First-principles data

| formula | space group | case | method | remark | result |
|---|---|---|---|---|---|
| zinc substituting for hafnium near the interface of amorphous HfO2 on amorphous In3GaZn2O8 | - | at a depth of 2.5 Å in amorphous HfO2 from interface 2, 7-fold coordinated by O | HSE06 | one site in one model; a metastable level; includes a wider rearrangement of the stack; involves a charge at which the stack's own anions bond to each other; this method missed its lab check | transition level above valence band of amorphous In3GaZn2O8 (0/-1) 2.13 eV; transition level below conduction band of amorphous In3GaZn2O8 (0/-1) 0.13 eV; transition level above valence band of amorphous HfO2 (0/-1) 2.07 eV; transition level below conduction band of amorphous HfO2 (0/-1) 3.48 eV |
| aqueous-phase Si–N bond breaking by H3PO4 in silicon nitride modeled by the SiF3-NHSi(OH)3 cluster | - | microsolvated by 3 extra waters, 1 mol/L etchant, associative route | B3LYP-D4/C-PCM | this method missed its lab check; another path, with a much lower barrier, may be taken instead; ωB97M-V's Si-N barriers are far below those from measured etch rates | Gibbs energy rise at 25 °C (between the two points that set ωB97M-V's barrier) 31.3 kJ/mol |
| amorphous In-Ga oxide (In:Ga = 3:1) | - | O atom (bonded to 3 In and 1 Ga; 3.88 Å from the defect) at an O vacancy holding two H (charge 0; as two H on metals; the missing O was bonded to 4 In; nearest metals In at 2.2 Å, In at 2.2 Å, In at 2.2 Å, In at 2.4 Å and In at 3.7 Å) | LAK on r2SCAN geometries | such values missed their lab check; a learned potential made the glass; the sign means little, as η is near 1 | quadrupole coupling C_Q of ¹⁷O -3.12 MHz |
| iron monoaluminide | Pm-3m, #221 | - | r²SCAN | - | Bader charge of Al (on the site beside 8 Fe and 6 Al) 1.94 e; Bader charge of Fe (on the site beside 8 Al and 6 Fe) -1.94 e |
| wurtzite Al0.67Sc0.33N(0001) capacitor with short-circuited W(110) electrodes | - | 8 cation planes thick, ordered alloy with zigzag chains of the rarer cation, bcc W strained to fit the film, abrupt single-domain model, with 1 N added for each outermost cation at its top interface, polarized away from the top interface | LDA on r2SCAN+rVV10 geometries | not checked against measurements; an electrode reconstructed | shift of the top interface's electron barrier from the stoichiometric interface's 1.24 eV |
| Gd-substituted polar orthorhombic Hf0.75Zr0.25O2 with Gd on 6.25% of cation sites and 1.56% of the O sites vacant to compensate it | - | zero pressure, one Hf23Zr7Gd2O63 SQS | PBEsol | not checked against measurements | mean optical permittivity 5.16 |
| diamond cubic silicon | Fd-3m, #227 | C–F complex (C_Si–F_i), M_tot = 0 μ_B at q = +1, M_tot = 1 μ_B at q = 0 | HSE06 | one charge is never the lowest (negative U); such values missed their lab check | relaxation energy (charge +1, from the geometry of charge 0) 0.21 eV; Huang Rhys factor (charge +1, from the geometry of charge 0) 6.4; effective phonon energy (charge +1, along the +1/0 configuration coordinate) 33 meV; effective phonon energy (charge 0, along the +1/0 configuration coordinate) 22 meV; emission width at 0 K (hole capture at charge 0) 0.21 eV |
| Cl_ad on free-standing ML 2H-WS2 at 4% tensile biaxial strain | - | - | dielectric-dependent range-separated hybrid r2SCAN | - | most stable charge with Fermi level in mid gap 0.00 e; highest stable charge 1 e; lowest stable charge -1 e |